Calculated properties

Si(100)-(2×1):H with one H on each dimer atom, etch step (*Si)2(*SiH)SiCl + Cl(g) → Si-Cl-Si, with the radical bridging the two atoms whose bond has parted (Cl• breaking the Si-Si dimer bond), cell area 1.18 nm²
functional: r²SCAN+rVV10
remark: not checked against measurements; its electronic state is in doubt; without the halogen atom's spin-orbit coupling
ΔE from the separated reactants to the product: -1.63 eV

β-Si3N4(0001) with 6.0 OH and 6.0 NH per nm², reaction O-[C4H12NSi]* + MoO2Cl2 → O-MoOCl2(O[C4H12NSi])* at a full inhibitor layer of bis(dimethylamino)dimethylsilane (bound by SiMe2(NMe2)2 + H* → SiC4H12N* + C2H7N; 2.0 per nm²), 1.50 nm² cell
functional: r²SCAN+rVV10
remark: not checked against measurements; the slab has a lower form
energy of the adsorbed products relative to the separated reactants: -0.48 eV

the reaction AlI2* + CoCl2* → AlClI2* + CoCl* on Al/Co-terminated CoAl(110)
functional: r²SCAN+rVV10//rev-vdW-DF2
remark: this method puts whole depositions too far uphill; a bond is so stretched that an adsorbate may be little more than its pieces; the energy of spin polarization is rev-vdW-DF2's; an adsorbate has partly split; the program warned about an electronic state; the slab's lower magnetic state isn't used
reaction energy at infinite separation of the adsorbed species: -0.55 eV

decomposition of adsorbed Mo(PF2)2(PF3) to adsorbed Mo(PF2)(PF3) and adsorbed PF2 on the Mo(110) surface
functional: r²SCAN+rVV10//rev-vdW-DF2
remark: this method puts whole depositions too far uphill; a ligand is bound by another atom than usual
reaction energy at infinite separation of the adsorbed species: -0.15 eV

N(CH3)2 transfer from adsorbed AlH2(N(CH3)2) to the Al-terminated Al3Ti(110) surface (leaving adsorbed AlH2)
functional: r²SCAN+rVV10//rev-vdW-DF2
remark: this method puts whole depositions too far uphill
reaction energy at infinite separation of the adsorbed species: 0.31 eV

bare Rh(111), reaction InMe3 → InMe2* + Me* (dissociative adsorption), 0.99 nm² cell
functional: r²SCAN+rVV10
remark: not checked against measurements; r2SCAN+rVV10's magnetism here may be an artefact
ΔE_rxn from the separated reactants to the product: -2.72 eV

reaction Ni(acac)* + H* → Ni* + Hacac* on Si-terminated NiSi2(111), Hacac: acetylacetone (enol), acac: acetylacetonate
functional: RPBE//rev-vdW-DF2
remark: this method puts whole depositions too far uphill
reaction energy at infinite separation of the adsorbed species: 0.39 eV

*AlHCl2 → *AlHCl + *Cl on the Al/Sc-terminated Al3Sc(111) facet
functional: optB88-vdW//rev-vdW-DF2
remark: this method puts whole depositions too far uphill
reaction energy at infinite separation of the adsorbed species: -0.28 eV